DFT results

## gallium(III) nitride, Ru incorporated on the Ga sublattice, q = +1
r2SCAN results
on-site force constant of Ru (softest direction): 17.5 eV/Å²
on-site force constant of Ru (intermediate direction): 20.8 eV/Å²
on-site force constant of Ru (stiffest direction): 20.8 eV/Å²

## 3C-silicon carbide, Ru incorporated on the C sublattice, charge state q = 0
HSE06 results
remark: from a small supercell, whose images affect the defect strongly
on-site force constant of Ru (in any direction): 26.6 eV/Å²

## zinc-blende GeSi, Ru incorporated on the Si sublattice, ordered structure, neutral charge state
HSE06 results
remark: from a small supercell, whose images affect the defect strongly
on-site force constant of Ru (in any direction): 16.9 eV/Å²

## wurtzite AlN (P63mc), Ru on Al's site, charge +1
r2SCAN results
on-site force constant of Ru (softest direction): 13.0 eV/Å²
on-site force constant of Ru (intermediate direction): 26.5 eV/Å²
on-site force constant of Ru (stiffest direction): 26.5 eV/Å²